Compound, Space group, Functional, net spin moment [μB/atom]
GdCuIn, P6̄2m, r2SCAN meta-GGA, 2.56